DFT results

* amorphous SiO2 with 4.1 OH per nm², C atom (in a molecule with no bond to the surface; bonded to 3 H and C; one of 3 alike) of intact adsorbed dicobalt hexacarbonyl tert-butylacetylene, coverage 0.69 per nm²: HSE06 ΔSCF on r²SCAN+rVV10 geometries (remark: not checked against measurements; one small patch, and a learned potential made the glass; the surface is metastable, as it has a lower form) core-level C 1s binding-energy shift (relative to C bonded to 3 H and C in gaseous CCTBA) -1.18 eV